Computed values

- overall reaction Ru(CO)<sub>5</sub>(g) + 5 O<sub>3</sub>(g) → Ru(s) + 5 CO<sub>2</sub>(g) + 5 O<sub>2</sub>(g): rev-vdW-DF2 (remark: this method missed its lab check, putting depositions too far uphill) reaction energy from total electronic energies -19.11 eV, reaction free energy ΔG(T = 200 °C, p<sub>i</sub> = 1 bar for each gas) -21.23 eV, reaction free energy ΔG(T = 300 °C, p<sub>i</sub> = 1 bar for each gas) -21.70 eV, reaction free energy ΔG(T = 400 °C, p<sub>i</sub> = 1 bar for each gas) -22.15 eV
- the reaction MoO2Br2(g) + 3 SiH4(g) → Mo(s) + SiBr2(g) + 2 SiO(g) + 6 H2(g): RPBE//rev-vdW-DF2 (remark: this method missed its lab check, putting depositions too far uphill) reaction energy from total electronic energies 3.46 eV, reaction free energy ΔG(T = 200 °C, p<sub>i</sub> = 1 bar for each gas) 0.19 eV, reaction free energy ΔG(T = 300 °C, p<sub>i</sub> = 1 bar for each gas) -0.43 eV, reaction free energy ΔG(T = 400 °C, p<sub>i</sub> = 1 bar for each gas) -1.07 eV
- reaction Rh(CH2CHCH2)3(g) + 9/2 N2H4(g) → Rh(s) + 9 HCN(g) + 12 H2(g): r2SCAN+rVV10//rev-vdW-DF2 (remark: this method missed its lab check, putting depositions too far uphill) reaction energy from total electronic energies 11.56 eV, reaction free energy ΔG(T = 200 °C, p<sub>i</sub> = 1 bar for each gas) -1.74 eV, reaction free energy ΔG(T = 300 °C, p<sub>i</sub> = 1 bar for each gas) -3.87 eV, reaction free energy ΔG(T = 400 °C, p<sub>i</sub> = 1 bar for each gas) -6.03 eV